Computed values

When Mo2VSnS8 in P3m1 is calculated with r²SCAN, the density of states within about 0.4 eV of the Fermi level is 0.134 states/eV per atom, the spin polarisation near the Fermi level is -6.20 % and the largest spin moment on one atom is 1.076 μB. When the neutral Sc vacancy (V_Sc) in ScPt7 in Fm-3m (Pt-rich environment, 32 atoms per supercell) is calculated with SevenNet-l3i5 (machine-learned potential), the formation energy is -0.10 eV. When CsVP2S7 in C2 is calculated with r²SCAN, the net magnetic moment is 0.18 μB/atom. We ran sX-LDA on the Ag2SiAs2(110) surface in I-42d (7.2 Å thick film) and found that its calculated smallest direct gap is 1.350 eV. When a Ga dopant on a Si site (Ga_Si) in HfSn2SiO8 in I-4m2 (1-in-4 replacement) is calculated with GGA-PBEsol, the calculated widest gap near the Fermi level is 2.293 eV and the calculated gap between filled and empty levels is 0.000 eV. We ran r²SCAN on Ti substituting for V (site 5 of 5) in V5O12 in P1 (10% Ti) and found that its calculated widest gap near the Fermi level is 1.595 eV and its calculated gap between filled and empty levels is 0.541 eV. We ran r²SCAN on the neutral Sc vacancy (V_Sc) in ScTaFe4 in F-43m (24-atom supercell) and found that its density of states within about 0.4 eV of the Fermi level is 0.559 states/eV per atom, its spin polarisation near the Fermi level is -6.83 %, its net spin moment of the cell is 28.15 μB and its largest spin moment on one atom is 2.551 μB. When half-Heusler ErNiSb in F-43m is calculated with r²SCAN (remark: doubtful: it includes the strain energy of another functional's geometry), the formation energy is -1.10 eV/atom. When the Mn3N(11-20) surface in P-6m2 (3.8 Å thick film) is calculated with r²SCAN (remark: doubtful), the surface energy is 1.20 J/m2. When Cu substituting for Mg in BaMgF4 in Cmcm (1 in 4) is calculated with HSE, the substitution energy is 5.42 eV. We ran r²SCAN on Ti6CoRu7Al2 in C2 and found that its volume is 13.9 Å³/atom. We ran r²SCAN+D3(BJ)-ATM on a Mo dopant on an Al site (Mo_Al) in chalcopyrite silver aluminum sulfide (1-in-10 replacement) and found that its net spin moment of the cell is 1 μB and its largest spin moment on one atom is 0.647 μB.